DFT results

Crystal  Case  Method  Remark  Result
S-substitutional Ti in freestanding ML 1T-HfS2  -  HSE06  the same atoms are lower as another defect; may be a broken-symmetry spin state; such sites, shapes and spins missed their lab check  net spin magnetic moment (q = -1) 1 μB; net spin magnetic moment (q = -2) 0.0 μB
Si vacancy near the interface of HfO2/SiO2 on Si0.75Ge0.25(001) pseudomorphically strained to Si  7.3 Å into the Si0.75Ge0.25 from interface 4, the lower (001) face of Si0.75Ge0.25 against SiO2, at a site bonded to 1 Ge + 3 Si  HSE06  one site in one model; the carrier is trapped on other atoms nearby  net spin moment of the cell at charge +1 1 μB; shortest distance between neighbouring atoms across the vacancy, Si-Ge, charge state +1 2.97 Å; Hirshfeld spin population of the most spin-polarized atom, Ge, charge state +1 0.42 μB
O-site N near the a-SiO2/a-InGaZnO4 interface  3.0 Å into the amorphous InGaZnO4 from interface 1, at a site bonded to 1 Ga + 1 In + 2 Zn  HSE06  one site in one model  net spin moment of the cell at charge +5 0.00 μB; nearest-neighbour distance of the N atom (N–O), q = +5 1.218 Å; atomic charge of N in the intrinsic atomic orbital basis, charge state +5 0.34 e
interstitial H near the interface of pseudomorphic Al0.25Ga0.75As on GaAs(001)  5.7 Å into the GaAs from interface 1, bonded to 1 As + 1 Ga at charge +1, bonded to 1 Ga at charge -1  HSE06  one site in one model; its depth differs with its charge  net spin moment of the cell at charge -1 0.00 μB; nearest-neighbour distance of the H atom (H–Ga), q = -1 1.668 Å; atomic charge of H in the intrinsic atomic orbital basis, charge state -1 -0.19 e
O vacancy plus H close to the interface between amorphous Al2O3 and a WSe2 monolayer  1.7 Å into the amorphous Al2O3 from interface 1  HSE06+D3(BJ)  one site in one model  net spin moment of the cell at charge +1 0.00 μB; nearest-neighbour distance of the H atom (H–Al), q = +1 1.651 Å; atomic charge of H in the intrinsic atomic orbital basis, charge state +1 -0.25 e
a C dangling bond (backed by three C) near the interface of SiO2 on diamond(111)  0.9 Å into the diamond from interface 1  HSE06  one site in one model  net spin moment of the cell at charge 0 1 μB; shortest interatomic distance from the C atom to a bonded neighbor, C, charge state 0 1.494 Å; atomic charge of C in the intrinsic atomic orbital basis, charge state 0 0.00 e; Hirshfeld spin population of the most spin-polarized atom, C, charge state 0 0.62 μB
H interstitial defect in the vicinity of the orthorhombic HfO2(100)/a-SiO2 interface  6.4 Å into the amorphous SiO2 from interface 1, bonded to 1 O at charge +1, bonded to 1 Si at charge -1  HSE06  one site in one model; its depth differs with its charge  net spin moment of the cell at charge -1 0.00 μB; nearest-neighbour distance of the H atom (H–Si), q = -1 1.491 Å; atomic charge of H in the intrinsic atomic orbital basis, charge state -1 -0.23 e
one F atom on free-standing graphene with a six-atom hole (one ring) whose 6 rim atoms are replaced by O  where it lands  HSE06-D3(BJ) on r2SCAN+rVV10 geometries  -  total m_spin 1 μB
1T-SnS2 (monolayer, free-standing), defect: Co adatom  -  HSE06  such sites, shapes and spins missed their lab check  net spin magnetic moment (q = +2) 3 μB; d_min(Co–S) in charge state +2 2.28 Å; out-of-plane height of Co above the monolayer's outer atomic plane in the +2 charge state 1.15 Å; Bader charge of the Co atom in charge state +2 1.05 e; net spin magnetic moment (q = +1) 2 μB; d_min(Co–S) in charge state +1 2.25 Å
Si dangling bond (backed by three C) with added O near the interface of nitrided SiO2 on the polar faces of 4H-SiC  0.7 Å into the 4H-SiC from interface 1, the Si face, (0001), of 4H-SiC against nitrided SiO2  HSE06  one site in one model; the passivant also bonds to other atoms  net spin moment of the cell at charge -1 0.00 μB; nearest-neighbour distance of the O atom (O–Si), q = -1 1.632 Å; atomic charge of O in the intrinsic atomic orbital basis, charge state -1 -0.90 e
C on Ga's site with added H near the interface of Si3N4 on the polar faces of GaN  3.7 Å into the GaN from interface 1, the Ga face, (0001), of GaN against Si3N4  HSE06  one site in one model  net spin moment of the cell at charge 0 0.00 μB
an adatom of Al on free-standing monolayer SnSe (puckered)  -  HSE06  such sites, shapes and spins missed their lab check  net spin magnetic moment (q = -1) 0.0 μB; d_min(Al–Se) in charge state -1 2.68 Å; out-of-plane height of Al above the monolayer's outer atomic plane in the -1 charge state 1.31 Å; Bader charge of the Al atom in charge state -1 0.72 e